- O3 adsorbed on TiN(111) whose next N layer is made up entirely of O, with one H per three O, attached to O, molecularly adsorbed at 1.08 per nm²: r2SCAN+rVV10 (remark: an idealized termination; at best metastable, as a reacted form is lower in r2SCAN+rVV10; a bond of the surface opens) shortest bond from adsorbate O to surface Ti 1.91 Å, shortest hydrogen bond (O-H···O, from the surface's H to the acceptor) 2.25 Å, largest change in O-O bond length on adsorption 0.208 Å